Calculated properties

Cu₂CdGeTe₂S₂ [C2, no. 5], Na interstitial (Naᵢ) by the study of a defect (r²SCAN, against HSE06's band edges) => ΔEf of the defect at midgap under optimal growth conditions for its formation 1.67 eV, formation energy of the interstitial with the Fermi level at midgap, referenced to the pure element -0.31 eV
Pt₂Cu₇ [Fmmm, no. 69] by r²SCAN => calculated VBM–CBM gap 0.00 eV
anti-Ruddlesden-Popper Ca₄Sb₂O [I4/mmm, no. 139] by RPA on RPBE's orbitals, for r²SCAN+rVV10's lowest face => surface energy γ (RPA) 0.54 J/m^2
chalcopyrite ZnSiAs₂ by HSE => calculated minimum vertical gap between the valence and conduction bands 1.75 eV, calculated SOC-corrected band gap 1.67 eV [observed: smallest direct gap = 2.12 eV (300 K, reflectance spectra), band gap = 1.74 eV]